Computed values

bare non-crystalline InGaZnO4, O atom (in CHO2; bonded to C, and to In of the surface) of reacted HCOOH (split into CHO2 (on In and Zn) and H (on O)), adsorbed at a surface density of 0.86 × 10¹⁴ per cm² by r2SCAN ΔSCF on r2SCAN+rVV10 geometries (remark: not checked against measurements; one small patch, and a learned potential made the glass; other products may be lower) => ΔBE(O 1s) vs. O bonded to C in HCOOH(g) -0.66 eV, O 1s CLS in the initial-state approximation, relative to O bonded to C in isolated HCOOH molecules 1.33 eV, O 1s core-level shift minus its initial-state part, relative to O bonded to C in gas-phase HCOOH -1.99 eV